Calculated properties

formula & case & functional & remark & result \\
\hline
CHCHCHC adsorbed on the Rh (211) facet & - & RPBE//rev-vdW-DF2 & the same calculation in rev-vdW-DF2 missed its lab check & ΔE$_{form}$ (ref. CH$_{4}$(g) and H$_{2}$(g)) 4.85 eV \\
Al(EtCp)I adsorbed on Al/Ir-terminated IrAl(110) & - & optB88-vdW//rev-vdW-DF2 & the same calculation in rev-vdW-DF2 missed its lab check; some starts fell apart, so it may be short-lived & formation energy relative to Al(s), CH$_{4}$(g), HI(g) and H$_{2}$(g) 2.69 eV \\
one added water molecule (whole or as two hydroxyls) in amorphous In-Zn oxide (In:Zn = 5:1) & at a site beside a void where it rests at charge 0 as two hydroxyls, with O bonded to In at 2.25 Å, In at 2.33 Å, In at 2.36 Å, and O bonded to In at 2.18 Å, In at 2.28 Å, In at 2.35 Å, Fermi level at the conduction band minimum, against water vapour & HSE06 & a learned potential made the glass; not checked against measurements, and a related check on crystals missed; without dispersion; one site in one model & E$_{form}$, charge state 0 -1.37 eV \\
F interstitial in amorphous Ga$_{2}$O$_{3}$ & at a site where it rests at charge -1 as a fluoride ion, with F bonded to Ga at 1.94 Å, Ga at 2.13 Å, Fermi level at the conduction band minimum, against ½F2 & HSE06 & a learned potential made the glass; not checked against measurements; one site in one model & E$_{form}$, charge state -1 -3.54 eV \\
CH$_{3}$NCH adsorbed on the Co/Si termination of CoSi$_{2}$(110) & - & optB88-vdW//rev-vdW-DF2 & the same calculation in rev-vdW-DF2 missed its lab check & E$_{form}$ (ref. CH$_{4}$(g), NH$_{3}$(g), H$_{2}$(g)) 1.50 eV \\
interstitial O near the interface of Si4O5N2 on Si(001) & 0.8 Å into the Si from interface 2, bonded to 2 Si at charge 0, Fermi level at the VBM of Si, against O2 molecules & HISS & one site in one model; not checked against measurements & E$_{form}$(q = 0) -4.25 eV \\
Ta((CH3)3CNH)(NH3) adsorbed on N-terminated ε-TaN(10-11) & - & r2SCAN+rVV10//rev-vdW-DF2 & the same calculation in rev-vdW-DF2 missed its lab check & formation energy relative to Ta(s), CH$_{4}$(g), NH$_{3}$(g) and H$_{2}$(g) 0.51 eV \\
F on O's site in amorphous In-Ga oxide (In:Ga = 3:1) & mean over 3 sites with 1 In + 1 Ga around the defect's anion, Fermi level at the conduction band minimum, against ½F2 and ½O2 & HSE06 & a learned potential made the glass; not checked against measurements; some sites trap no further electrons; some of its traps are shallow in r2SCAN, and may ionise in a larger cell & E$_{form}$, charge state -1 1.62 eV \\
near-interfacial interstitial H in a stack of nitrided SiO$_{2}$ on the polar faces of 4H-SiC & 1.5 Å into the amorphous SiO2 from interface 1, the Si face, (0001), of 4H-SiC against nitrided SiO2, bonded to 1 C at charge +2, bonded to 1 C at charge -1, Fermi level at the VBM of 4H-SiC, against H2 molecules & HISS & one site in one model; includes a wider rearrangement of the stack; not converged with the cell's size; not checked against measurements & E$_{form}$(q = +1) -2.90 eV \\
N on O's site in amorphous In-Ga-Zn oxide (In:Ga:Zn = 5:1:6) & at an O site originally bonded to In at 1.99 Å, In at 2.19 Å, In at 2.20 Å, In at 2.24 Å, Fermi level at the conduction band minimum, against ½N2 and ½O2 & r2SCAN & a learned potential made the glass; not checked against measurements, and a related check on crystals missed; a single hole may be bound too weakly; one site in one model & E$_{form}$, charge state 0 4.67 eV \\
atomic H adsorbed on Ir(111) precovered with 1.9 CH2CHCH2 per nm² & 1.03 nm² cell & rev-vdW-DF2 & this method missed its lab check on clean surfaces & formation energy E$_{f}$ with respect to gaseous H$_{2}$ -0.44 eV; adsorption energy difference from the bare surface (positive if weaker) 0.06 eV \\
adsorbed Ir(CH$_{2}$CHCH$_{2}$)$_{2}$(CH$_{2}$CHCH) on the Si-terminated (011) facet of IrSi (axes chosen so that b < a < c) & - & RPBE//rev-vdW-DF2 & the same calculation in rev-vdW-DF2 missed its lab check & formation energy relative to Ir(s), CH$_{4}$(g) and H$_{2}$(g) 10.90 eV \\
Co(CH$_{2}$CHCH$_{2}$) adsorbate on the CoSi(100) slab with mixed Co–Si termination and a pre-existing adlayer of 8.5 SiCl units per nm² & 1.17 nm² cell & optB88-vdW//rev-vdW-DF2 & the same calculation in rev-vdW-DF2 missed its lab check on clean surfaces; the search may have missed a lower arrangement of the layer & formation energy relative to Co(s), CH$_{4}$(g) and H$_{2}$(g) 2.95 eV; adsorption energy difference from the bare surface (positive if weaker) 0.58 eV \\
an interstitial N2 molecule in amorphous InGaZnO4 (cooled at 3 K/ps) & mean over sites beside voids, Fermi level at the conduction band minimum, against N2 gas & HSE06 & a learned potential made the glass; not checked against measurements; without dispersion & E$_{form}$, charge state 0 1.38 eV \\
SiCl$_{2}$F adsorbed at the Ni-terminated (100) face of δ-Ni$_{2}$Si, with axes b < a < c & - & rev-vdW-DF2 & this method missed its lab check & formation energy relative to HF(g), SiH$_{4}$(g), HCl(g) and H$_{2}$(g) -4.31 eV \\
CCOH adsorbed on the Cu (111) facet & - & RPBE//rev-vdW-DF2 & the same calculation in rev-vdW-DF2 missed its lab check & E$_{form}$ (ref. CH$_{4}$(g), H$_{2}$O(g), H$_{2}$(g)) 5.40 eV \\
SiF* on Si-terminated Mo$_{5}$Si$_{3}$(110) & - & optB88-vdW//rev-vdW-DF2 & the same calculation in rev-vdW-DF2 missed its lab check & E$_{form}$ (ref. HF(g), SiH$_{4}$(g), H$_{2}$(g)) -1.63 eV \\
Al(N(CH$_{3}$)$_{3}$)(ads) on Al$_{3}$Sc(111) terminated by a mixed Al/Sc layer & - & r2SCAN+rVV10//rev-vdW-DF2 & the same calculation in rev-vdW-DF2 missed its lab check & formation energy relative to Al(s), CH$_{4}$(g), NH$_{3}$(g) and H$_{2}$(g) 1.74 eV \\
interstitial O in amorphous In-Zn oxide (In:Zn = 1:2) & at a site where it rests at charge 0 as a peroxide ion, with O bonded to In at 2.18 Å, In at 2.23 Å, In at 2.32 Å, and O bonded to Zn at 2.02 Å, Zn at 2.05 Å, Zn at 2.27 Å, Fermi level at the conduction band minimum, against ½O2 & HSE06 & a learned potential made the glass; not checked against measurements, and a related check on crystals missed; one site in one model; includes a lasting rearrangement of the glass & E$_{form}$, charge state 0 0.73 eV \\
Al(dmap)I adsorbed on Al-terminated θ-CuAl2(001) & dmap: 1-dimethylamino-2-propoxide & RPBE//rev-vdW-DF2 & the same calculation in rev-vdW-DF2 missed its lab check & formation energy (against Al(s), CH4(g), H2O(g), NH3(g), HI(g) and H2(g)) 2.92 eV \\
MoCl adsorbed on the Mo (111) facet & - & rev-vdW-DF2 & this method missed its lab check & formation energy relative to Mo(s), HCl(g) and H$_{2}$(g) -2.07 eV \\
O-site N in amorphous In-Ga mixed oxide ([In]:[Ga] = 1:2) & at an O site originally bonded to Ga at 1.84 Å, Ga at 1.88 Å, In at 2.17 Å, Fermi level at the conduction band minimum, against ½N2 and ½O2 & r2SCAN & a learned potential made the glass; not checked against measurements, and a related check on crystals missed; one site in one model & E$_{form}$, charge state -1 4.04 eV \\
O vacancy near the interface of SiO$_{2}$ on Si$_{0.5}$Ge$_{0.5}$(001) strained to Si & 2.7 Å into the amorphous SiO2 from interface 1, at a site bonded to 2 Si, Fermi level at the VBM of Si0.5Ge0.5, against O2 molecules & HSE06 & one site in one model; not checked against measurements & E$_{form}$(q = +1) 8.59 eV; E$_{form}$(q = 0) 5.45 eV \\
PH$_{2}$ adsorbed on the Pt (111) facet & - & optB88-vdW//rev-vdW-DF2 & the same calculation in rev-vdW-DF2 missed its lab check & ΔE$_{form}$ (ref. PH$_{3}$(g) and H$_{2}$(g)) -1.99 eV \\
interstitial O in amorphous In-Ga-Zn-O with an In:Ga:Zn atomic ratio of 1:4:1 & at a site where it rests at charge 0 as a peroxide ion, with O bonded to Ga at 1.91 Å, Zn at 1.94 Å, and O bonded to Ga at 1.86 Å, In at 2.26 Å, Fermi level at the conduction band minimum, against ½O2 & HSE06 & a learned potential made the glass; not checked against measurements, and a related check on crystals missed; one site in one model; includes a lasting rearrangement of the glass & E$_{form}$, charge state 0 1.02 eV \\
atomic O adsorbed on Ru(10-15) precovered with 5.9 O per nm² & 1.69 nm² cell & RPBE//rev-vdW-DF2 & the same calculation in rev-vdW-DF2 missed its lab check on clean surfaces; the search may have missed a lower arrangement of the layer & ΔE$_{form}$ (ref. H$_{2}$O(g) and H$_{2}$(g)) 0.41 eV \\
SiHCl adsorbed on the W (110) facet & - & r2SCAN+rVV10//rev-vdW-DF2 & the same calculation in rev-vdW-DF2 missed its lab check; some starts fell apart, so it may be short-lived & E$_{form}$ (ref. SiH$_{4}$(g), HCl(g), H$_{2}$(g)) -3.15 eV \\
SiI$_{2}$N(CH$_{3}$)$_{2}$ on tetragonal WSi$_{2}$(112) with Si termination & - & r2SCAN+rVV10//rev-vdW-DF2 & the same calculation in rev-vdW-DF2 missed its lab check & formation energy with respect to gaseous CH$_{4}$, NH$_{3}$, SiH$_{4}$, HI and H$_{2}$ -1.96 eV \\
TaCl$_{2}$* on Si-terminated TaSi$_{2}$(10$\bar{1}$2) & - & RPBE//rev-vdW-DF2 & the same calculation in rev-vdW-DF2 missed its lab check & formation energy relative to Ta(s), HCl(g) and H$_{2}$(g) -2.37 eV \\
near-interface oxygen vacancy in a-Al$_{2}$O$_{3}$/a-InGaZnO$_{4}$ & 0.4 Å into the amorphous Al2O3 from interface 2, at a site bonded to 2 Al + 2 In, Fermi level at the VBM of amorphous InGaZnO4, against O2 molecules & HISS & one site in one model; not checked against measurements & E$_{form}$(q = +1) 2.20 eV; E$_{form}$(q = 0) 5.28 eV \\
extra hydrogen atom in an interstitial position near the boundary between HfO$_{2}$/SiO$_{2}$ and the (001) face of Si$_{0.5}$Ge$_{0.5}$ strained to match silicon & 0.3 Å into the Si0.5Ge0.5 from interface 1, the upper (001) face of Si0.5Ge0.5 against SiO2, bonded to 1 Ge + 1 Si at charge +1, bonded to 1 Si at charge -1, Fermi level at the VBM of Si0.5Ge0.5, against H2 molecules & HSE06 & one site in one model; a lower state of another sort isn't counted; not checked against measurements & E$_{form}$(q = 0) 1.35 eV \\
CH$_{3}$NH* on Al-terminated Al$_{3}$Ti(110) & - & optB88-vdW//rev-vdW-DF2 & the same calculation in rev-vdW-DF2 missed its lab check & E$_{form}$ (ref. CH$_{4}$(g), NH$_{3}$(g), H$_{2}$(g)) -0.24 eV \\